rev-vdW-DF2 run on the reaction CH3CCH2* + O* → CH3CCH* + OH* on Mo(110) (remark: not checked against measurements) finished: surface reaction energy ΔE, each adsorbate in its own cell = -0.06 eV
rev-vdW-DF2 run on CH3N* ⟶ CH3* + N* at the Al-terminated (110) facet of γ-phase TiAl (remark: not checked against measurements) finished: surface reaction energy ΔE, each adsorbate in its own cell = -0.57 eV
RPBE//rev-vdW-DF2 run on the reaction Co(CH3C(O)CHC(CH2)O)(acac)* → Co(acac)* + CH3C(O)CHC(CH2)O* on Al/Co-terminated CoAl(110), acac: acetylacetonate (remark: this method puts whole depositions too far uphill; the program warned about an electronic state) finished: surface reaction energy ΔE, each adsorbate in its own cell = -0.25 eV
rev-vdW-DF2 run on conversion of H2O* + Cl* to HCl* + OH* on the Si termination of C49-TiSi2(021) (cell axes a < c < b) (remark: not checked against measurements) finished: surface reaction energy ΔE, each adsorbate in its own cell = 0.31 eV
optB88-vdW//r²SCAN+rVV10 run on clean TiN(100), reaction TiCl4 → TiCl3* + Cl* at a full inhibitor layer of acetylacetone (enol) (bound by Hacac → C5H7O2* + ½ H2; 3.4 per nm²), less one molecule per cell,, 1.78 nm² of surface per supercell (remark: not checked against measurements) finished: ΔE, separated reactants → adsorbed products = -3.11 eV
optB88-vdW//rev-vdW-DF2 run on decomposition of surface-bound RuO(OH) to surface-bound RuO and OH on aluminum-terminated RuAl(100) (remark: this method puts whole depositions too far uphill) finished: surface reaction energy ΔE, each adsorbate in its own cell = 0.01 eV
r²SCAN+rVV10 run on amorphous phase of Si4O5N2, reaction Si-O + HF → Si-F + H-O of one molecule with one Si-O bond, for one 1.64 Å Si–O bond selected for low transition-state energy, attacked Si coordinated by 3 O and 1 N, leaving O by 2 Si, Si–O–Si angle 125° (remark: this method missed its lab check on reaction energies; a learned potential made the glass; the attacked bond doesn't fully break) finished: energy of reaction from the separated gas molecule and glass, negative when energetically favored = -0.51 eV
optB88-vdW//r²SCAN+rVV10 run on amorphous Si3N4 surface with 4.3 NH2 nm⁻² and 4.3 NH nm⁻², reaction N-H* + HfCl4 → N-HfCl3* + HCl at a full inhibitor layer of acetylacetone (enol) (bound by Hacac + NH2* → C5H7O2* + NH3; 3.4 per nm²), less one molecule per cell,, 1.16 nm² of surface per supercell (remark: not checked against measurements; its edge-sharing tetrahedra may be unusually reactive; one patch of a glass that a learned potential made; the separated products may be too high; the slab has a lower form) finished: ΔE_rxn (separated reactants → separated products) = 0.58 eV